Computed values

| compound | symmetry | case | functional | remark | result | observed |
|---|---|---|---|---|---|---|
| ZnAgGaTe3 | Cm | - | rSCAN | - | reciprocal of the direction-averaged inverse hole effective mass 0.603 m₀ | - |
| intermetallic Hf₃Bi₂ | R3̄m, #166 | - | PET-OMat-S (machine-learned potential) | without LO-TO splitting | ω_max(Γ) 153 cm^-1 | - |
| zirconium titanium magnesium selenide Zr₃Ti₃MgSe₂ | P6̄2m, #189 | - | PBEsol | - | bulk modulus B 123 GPa | - |
| ordered Mg₀.₆Hg₀.₄Se | R3m, #160 | - | PBEsol | - | reciprocal of the direction-averaged inverse hole effective mass 0.147 m₀ | - |
| BaMgPd2Zn2 | P-3m1 | -0.5% biaxial strain in the (11-20) plane | HSE06 | - | cell volume per atom 21.9 A^3/atom | - |
| Cs2SrF4 | I4/mmm | +1% biaxial strain in the (001) plane, other dimensions held | BLYP | - | calculated E_gap 5.54 eV | - |
| Y2ZnAl | P4/mmm | - | PET-OMAD-S (machine-learned potential) | - | θ_D^el 307.8 K | - |
| BGa₃NSb₃ | Amm2, #38 | - | PET-OMAD-S (machine-learned potential) | - | lowest zone-center optical phonon frequency (negative if imaginary) 60.54 cm^-1 | - |
| germanium | - | external pressure of 3 GPa | r2SCAN | - | isotropic average of the lattice thermal conductivity tensor at 300 K 67.72 W/m-K; average lattice thermal conductivity of the isotopically pure crystal at 300 K 76.94 W/m-K | Ge (cubic, Fd-3m) at ambient pressure: thermal conductivity 0.586 W/(cm K) (300 K) |
| cesium potassium palladium carbide CsKPdC₂ | P3m1, #156 | at the lattice parameters of RbKPdC₂ | HSE06 | without LO-TO splitting | ω_max(Γ) 1930 cm^-1 | - |
| epsilon-dititanium nitride | - | under uniaxial strain of +0.75% in the [110] direction | HSE06 | without LO-TO splitting | ω_max(Γ) 660 cm^-1 | - |
| intermetallic YPd₂AlGa₂ | P3̄m1, #164 | at the lattice parameters of YPd₂ZnGa₂ | PBEsol | - | bulk resistivity at room temperature 30.2 uOhm cm | - |
| GeMg₆O₈ | Fm3̄m, #225 | external pressure of 6 GPa | r2SCAN | - | unit cell dimension a 8.271 Å; density 4.067 g/cc; mean nearest-neighbor separation 1.989 Å; distance from oxygen to the closest atom in its first coordination shell 1.900 Å; distance from oxygen to the furthest atom in its first coordination sphere 2.075 Å; volume change -3.541 % | - |
| C₃Ge₂Si₃Sn₄ | Cm, #8 | - | PET-OMat-S (machine-learned potential) | - | cell volume per atom 20.1 A^3/atom | - |
| intermetallic Rh₃Cu₆InSn₂ | C2/m, #12 | sheared by +3% between the [010] and [100] axes | PBEsol | without LO-TO splitting | ω_max(Γ) 239 cm^-1 | - |
| Mg2Sn2P3As | C2 | +2.25% biaxial strain in the (001) plane, other dimensions held | HISS | - | calculated E_g^dir 2.108 eV; total energy per atom referenced to zero strain 11.55 meV atom⁻¹; mean in-plane stress σ_∥ (positive = tensile) 3.117 GPa | - |